[PBEsol] Al6GaN3As4 (C2/m): D(E) averaged from about 0.4 eV below to about 0.4 eV above E_F = 0.208 states/eV per atom
[HSE12s] Sn4AuAgMg2Ba4 (Imm2): D(E) averaged from about 0.4 eV below to about 0.4 eV above E_F = 0.703 states/eV per atom
[PBEsol] Ag3ZnCa8 (P422): D(E) averaged from about 0.4 eV below to about 0.4 eV above E_F = 0.798 states/eV per atom, highest Γ-point phonon frequency of the simulation cell = 179.3 cm⁻¹
[TM] SnGaCo2Fe8 (I4/mmm): D(E) averaged from about 0.4 eV below to about 0.4 eV above E_F = 0.761 states/eV per atom, spin polarisation near the Fermi level = -46.21 %, maximum local spin moment = 2.702 μB
[HSE03] In2Rh (I4/mcm): D(E) averaged from about 0.4 eV below to about 0.4 eV above E_F = 0.431 states/eV per atom
[PBEsol] Co4IrNi3 (C222) (remark: doubtful: it relaxed to a cell whose proportions differ from the given one's by over 8%): D(E) averaged from about 0.4 eV below to about 0.4 eV above E_F = 1.268 states/eV per atom, spin polarisation near the Fermi level = -42.00 %, G_H = 122.8 GPa, E_VRH = 315.3 GPa, highest Γ-point phonon frequency of the simulation cell = 281.2 cm⁻¹, maximum local spin moment = 1.769 μB
[rSCAN] WCrMo8 (P-1): D(E) averaged from about 0.4 eV below to about 0.4 eV above E_F = 0.630 states/eV per atom
[r2SCAN] Ba4GeAs (P4/mmm): D(E) averaged from about 0.4 eV below to about 0.4 eV above E_F = 0.528 states/eV per atom, highest Γ-point phonon frequency of the simulation cell = 130.0 cm⁻¹
[WC] AlGaBNAs2 (Cm): D(E) averaged from about 0.4 eV below to about 0.4 eV above E_F = 0.075 states/eV per atom
[r2SCAN] Pd2CaAs2P2 (Immm): D(E) averaged from about 0.4 eV below to about 0.4 eV above E_F = 0.215 states/eV per atom, highest Γ-point phonon frequency of the simulation cell = 436.2 cm⁻¹
[WC] In3Ga5N6As2 (P3m1): D(E) averaged from about 0.4 eV below to about 0.4 eV above E_F = 0.107 states/eV per atom
[WC] Ni2Co2PdPt (Imm2): D(E) averaged from about 0.4 eV below to about 0.4 eV above E_F = 1.424 states/eV per atom, spin polarisation near the Fermi level = -71.51 %, maximum local spin moment = 1.885 μB
[r2SCAN] Pd4PtNiMg6 (I4/mmm), +0.8% [001] uniaxial strain: D(E) averaged from about 0.4 eV below to about 0.4 eV above E_F = 0.289 states/eV per atom, strain energy E_s = 0.188 meV atom⁻¹, axial stress under uniaxial loading (tensile positive) = 0.517 GPa
[BEEF-vdW] Ni3CoSi8 (Pm-3m), -2.25% [110] uniaxial strain, lateral dimensions fixed: D(E) averaged from about 0.4 eV below to about 0.4 eV above E_F = 0.186 states/eV per atom, strain energy E_s = 5.962 meV atom⁻¹, axial stress under uniaxial loading (tensile positive) = -6.343 GPa
[r2SCAN] Y6N3S2O (C2/m), on the lattice of Sc6N3S2O: D(E) averaged from about 0.4 eV below to about 0.4 eV above E_F = 0.215 states/eV per atom
[AM05] VNbO4 (Cmm2): D(E) averaged from about 0.4 eV below to about 0.4 eV above E_F = 0.510 states/eV per atom, spin polarisation near the Fermi level = 85.47 %, maximum local spin moment = 1.336 μB